According to PBEsol, As4O2S2TeSe in Cm, #8 (remark: doubtful: it includes the strain energy of another functional's geometry) has a formation energy of -0.40 eV per atom.